Calculations on T′-phase Pr₂CuO₄ with r2SCAN+U+rVV10 yield an E_f of -2.86 eV per atom.